crystal & case & method & remark & result \\
\hline
gas-phase reaction Ru(acac)2(CO) + cyclo[NHSiH2NHSiH2] → RuH(cyclo[NSiH2NHSiH2])(acac)2(CO) & second reactant: a molecular model of a silazane ring of two Si; surface modeled: silicon nitride; acac: acetylacetonate & ωB97X-D3(BJ) & the product's new H bridges the metal and a ligand's carbon; a species has a lower, rearranged form; the path may end in a higher isomer of the product & H-N distance (broken bond, in the product) 3.53 Å; H-N Mayer bond order (broken bond, in the product) 0.04; Ru-H distance (new bond in the product) 1.66 Å; Ru-H Mayer bond order (new bond in the product) 0.51; Ru-N distance (new bond in the product) 1.95 Å; Ru-N Mayer bond order (new bond in the product) 0.71 \\
gas-phase reaction Mo(CO)5 + Si(NH2)(OSiH3)3 → MoH(NHSi(OSiH3)3)(CO)5 & second reactant: a molecular model of an amino group on oxide; surface modeled: silicon oxynitride & ωB97X-D3(BJ) & the path may end in a higher isomer of the product & H-N distance (broken bond, in the product) 3.71 Å; H-N Mayer bond order (broken bond, in the product) 0.02; Mo-H Mayer bond order (new bond in the product) 0.69 \\